According to GGA-PBE, AlIn$_{3}$SbN$_{3}$ (Pmm2) has a volume of 18.5 Å³/atom.

At the PET-MAD-S 1.6 (machine-learned potential) level, HgScGe (F$\bar{4}$3m) shows a volume of 22.4 Å³/atom.

According to GGA-PBEsol, GaNbC2 (P63mc) (+3% biaxial strain in the (11-20) plane) (remark: doubtful: the gap is so narrow that the bands may be inverted) has a hole mass (harmonic mean over directions) of 0.857 m_e.

According to GGA-PBEsol, Ag2H6O10SSe (P1, triclinic) (constrained to the Na2H6SeSO10 lattice) (remark: doubtful) has a calculated smallest direct gap of 1.572 eV.

According to r²SCAN, NiCu (P4/mmm) has a density of states within about 0.2 eV of the Fermi level of 0.675 states/eV per atom, a spin polarisation near the Fermi level of -55.29 % and a largest spin moment on one atom of 0.771 μB.

According to PW91, WCrGe2Si2 (Amm2) (remark: doubtful) has a density of states within about 0.2 eV of the Fermi level of 0.171 states/eV per atom.

At the SCAN level, Pb$_{3}$Y (Pm$\bar{3}$m) (remark: doubtful) shows a density of states within about 0.2 eV of the Fermi level of 0.499 states/eV per atom and a mean Fermi velocity of 6.521 10⁵ m/s.

At the PBE0@PBE level, hexagonal ZnS shows a calculated band gap of 4.36 eV. Measurements on it find a band gap of 3.91 eV (2H, 2 K, gap at Gamma).